DFT results

When a 2D slab of 1T-titanium diselenide (2-layer-thick film) is calculated with DFT (LDA), the density of states within about 0.2 eV of the Fermi level is 0.301 states/eV per atom.
We ran DFT-PBEsol on orthorhombic strontium hafnate(001) surface (Pnma) (5.7 Å thick layer) and found that its ionization potential is 5.3 eV.